Calculated properties

According to HSE06, C20H44Li2N4(001) (space group P-1) (terminated by H over H (out of CH2), CH (out of CH2), H (out of CH2), CH, CH (out of CH2) and 2 H, from the bulk band edges) has a VBM depth below vacuum of 4.42 eV.
According to r2SCAN+U, a neutral Mn vacancy in Sr2MnO4 (space group I4/mmm) (Mn-rich) has a Δμ_tot of 1 Bohr magnetons.
According to r2SCAN+rVV10, BiTeCl (space group P63mc) has a calculated band gap energy Eg of the free-standing monolayer of 2.13 eV and a calculated lowest single-layer direct bandgap of 2.21 eV.
At the r2SCAN+rVV10 level, vacancy-ordered double perovskite Cs2TeBr6(111) (terminated by CsBr3 over Te, from the bulk band edges) shows a conduction band minimum below the vacuum level of 3.95 eV.